First-principles data

Within PBEsol, Cs4TiSnCl12 in P4/mmm (at 0.5 GPa) is found to have a volumetric change of -3.686 %.
GeSiO4 in P312 was studied in r2SCAN, where its D<sub>calc</sub> equals 2.756 g/cm3 and its average nearest-neighbor distance equals 1.640 Å.
Within MACE-MPA-0 (machine-learned potential), Mg<sub>3</sub>O<sub>4</sub>Zn in #65 is found to have a B<sub>0</sub> of 154 GPa.
Mg4As2Se in P4/mmm was studied in PBEsol, where its mean atomic volume equals 22.6 Å^3/atom.